DFT results

## out-of-plane pair of neighboring O_Se substitutions in unsupported monolayer 2H-WSe2
HSE06 results
most stable charge with Fermi level in mid gap: 0.00 e
only stable charge: 0.00 e

## an adatom of Se on free-standing monolayer PdSe2 (pentagonal)
HSE06 results
most stable charge with Fermi level in mid gap: 0.00 e
only stable charge: 0.00 e

## Re on S's site in free-standing monolayer 2H-MoS2
HSE06 results
remark: a charge is only barely stable
most stable charge with Fermi level in mid gap: 0.00 e
highest stable charge: 1 e
lowest stable charge: 0.00 e

## adatom of S on free-standing monolayer WS2 (2H) under 2% biaxial compression
rev-vdW-DF2 results
most stable charge with Fermi level in mid gap: 0.00 e

## an adatom of H on free-standing monolayer 2H-MoTe2
HSE06 results
most stable charge with Fermi level in mid gap: 1 e
highest stable charge: 1 e
lowest stable charge: -1 e

## h-BN (monolayer, free-standing), defect: Be_B
HSE06 results
most stable charge with Fermi level in mid gap: -1 e
highest stable charge: 0.00 e
lowest stable charge: -1 e

## V in place of Mo in free-standing 2H-MoSe2 (monolayer)
r²SCAN+rVV10 results
most stable charge with Fermi level in mid gap: -1 e

## interstitial H inside the layer of free-standing monolayer InSe
dielectric-dependent range-separated hybrid r²SCAN results
most stable charge with Fermi level in mid gap: 1 e
highest stable charge: 1 e
lowest stable charge: -1 e

## W_Se point defect in 1L Janus WSSe (2H), free-standing
rev-vdW-DF2 results
most stable charge with Fermi level in mid gap: 0.00 e

## interstitial Ti inside the layer in free-standing monolayer 1T-PtSe2
rev-vdW-DF2 results
most stable charge with Fermi level in mid gap: 0.00 e